First-principles data

Compound & Symmetry & System & Method & Remark & A_iso(⁸⁹Y) [MHz] & ⁸⁹Y uniaxial hyperfine constant (A∥ − a_iso)/2 [MHz] \\
\hline
cubic Y2O3 & Ia-3, No. 206 & pair made of an oxygen-site vacancy and substitutional silicon on the yttrium site (VO–SiY), charge 0, spin 1/2, on the Y site with 6 O at a mean 2.28 Å, about C1 symmetry, nucleus: Y with 5 O at 2.21 to 2.32 Å, 3.22 Å from the atom with the most spin & r²SCAN on HSE06 geometries & this charge is never the stable one; the isotropic part lacks core polarization & 6.19 & -1.78 \\